Simulation summary

OFR2 gives an ultrathin sheet of ScInS₃ an IP of 6.41 eV.
GGA-PBEsol predicts that a (1 0 0)-oriented BiAlO₃ surface (space group Pnma, #62) (10.8 Å thick film) has an IP of 5.69 eV.